formula, symmetry, case, method, remark, result, measured
TiNiAl2, I4/mmm, "uniaxially strained by +4.5% along [001], zero transverse strain", PBEsol, -, density of electronic states g(E) within roughly 0.2 eV on either side of the Fermi level 1.083 states/eV per atom; average Fermi velocity 2.031 10⁵ m/s; maximum atom-resolved spin moment 0.004 Bohr magnetons, -
WO3, Cmcm, "+3.6% uniaxial strain along [001], other dimensions held", r2SCAN, doubtful, harmonic average of the effective mass of holes over crystal directions 1.683 m₀, -
BaSrZr2O6, Pmm2, -, rigid-ion Morse (force field), doubtful, B0 181 GPa, -
CdHgSe2, P-4m2, (001)-plane biaxial strain: -1%, PBE+D3(BJ), -, atomic volume 29.0 A^3/atom, -
antifluorite magnesium germanide, Fm-3m, -, WC, doubtful: the gap is so narrow that the bands may be crossed or inverted, theoretical minimum direct energy gap 1.016 eV, smallest direct gap = 1.64 eV
AgAl, P-6m2, +2.4% uniaxial deformation along [0001], SCAN, doubtful, density of electronic states g(E) within roughly 0.2 eV on either side of the Fermi level 0.252 states/eV per atom, -
Na4Mg2SeS3, Amm2, -, PBEsol, -, relative energy E_rel (reference: Fmm2 ordering) 1.378 meV atom⁻¹, -
cuprous selenide, Pn-3m, under 1.5 GPa pressure, PBEsol, -, theoretical minimum direct energy gap 1.669 eV, "Cu2Se (fluorite, Fm-3m) at ambient pressure: band gap = 1.2 eV (300 K, direct, uncertain)"
Li2TaNbO6, R3, at 1.5 GPa, HSE06@PBE, -, theoretical E_gap 5.50 eV, -
platinum silicide, P213, -, PBEsol, -, density of electronic states g(E) within roughly 0.2 eV on either side of the Fermi level 0.238 states/eV per atom, -
MnCoPd2, Pmmm, +0.5% uniaxial deformation along [001], WC, -, density of electronic states g(E) within roughly 0.2 eV on either side of the Fermi level 0.853 states/eV per atom; average Fermi velocity 3.013 10⁵ m/s; spin polarization near the Fermi level -62.75 %; maximum atom-resolved spin moment 3.753 Bohr magnetons, -
wurtzite SiGe, P63mc, (11-20)-plane biaxial strain: -1.2%, GFN1-xTB (tight binding), -, atomic volume 22.8 A^3/atom, -
Hf3TiO8, I-42m, -, HSEsol, -, theoretical E_gap 5.01 eV, -
TiMo, R-3m, -, optB88-vdW, -, atomic volume 16.2 A^3/atom, -
Au2In3Sn, R-3m, R-3m order with 25% unlike pairs, PBEsol, -, formation enthalpy -0.23 eV per atom, -
LaAgO2, R-3m, -, MACE-MPA-0 (machine-learned potential), -, atomic volume 20.0 A^3/atom, -
Bi2RuVO6, P4/mmm, under 8 GPa pressure, PBEsol, -, change in cell volume -3.525 %, -
titanium orthosilicate, F-43m, under 4 GPa pressure, PBE0, -, theoretical minimum direct energy gap 7.008 eV, -
AgTlSe2, P3m1, -, PBEsol, -, density of electronic states g(E) within roughly 0.2 eV on either side of the Fermi level 0.270 states/eV per atom; average Fermi velocity 2.616 10⁵ m/s, -
ScAgV2O6, I-42m, -, PBEsol, -, D_calc 5.709 g/cc; mean nearest-neighbor separation 1.986 Å; cell parameter a 5.190 Å; c 7.575 Å; ⟨d⟩ from the V site to its 6 NNs 1.912 Å, -
NaInGeS4, P63, at 2 GPa, PBE, -, change in cell volume -7.950 %, -
Co3NiSi8, Cmmm, -2% uniaxial deformation along [010], PBEsol, -, longest Co–X distance (X = first-shell neighbor) 2.304 Å; mean transverse strain ε_trans 0.759 %, -
In2GaAlO6, R3, under 6 GPa pressure, PBEsol, -, change in cell volume -2.883 %, -
Co2Pt2GeSi3, Pm, -, PBE, doubtful: it includes the strain energy of another functional's geometry, formation enthalpy -0.53 eV per atom, -